We ran HSE06+D3 on C4H9N (P21/c) and found that its calculated smallest valence-to-conduction band gap at the same k-point is 5.580 eV.
We ran mBJ on Na2SiS3 (Cmc21) and found that its hole effective mass mh* harmonically averaged over directions is 1.758 m_e.